Sb(0001) in contact with Pd₂Si(0001) (Fe2P type); r²SCAN+rVV10; work of separation 1.21 J/m²; work of adhesion (at most twice the metal's surface energy) 0.60 J/m²; contact angle 0 degrees; spacing 2.21 Å
Pt₂Si(100) on top of BiCuS₂(001); r²SCAN+rVV10; shortest distance across 2.44 Å; interface dipole 0.18 eV
Al₂O₃ covered by crystalline Mo₃Ti, with 4.5 interfacial O atoms per nm²; r2SCAN (remark: a learned potential made the glass; this method failed its lab check); effective work function 4.252 eV
P63mc CuI(11-20) on Fm-3m LiCl(100); r²SCAN+rVV10 with HSE06 band edges; valence offset (film less substrate) 2.31 eV; conduction offset (film less substrate) -2.99 eV